Simulation summary

A carbon-for-nitrogen substitution (C_N) in β-Si3N4 (space group No. 176) (in its lowest form at each charge) was studied in DFT-HSE06 (remark: not checked against measurements), where its relaxation volume (charge 0) equals 4.1 Å³.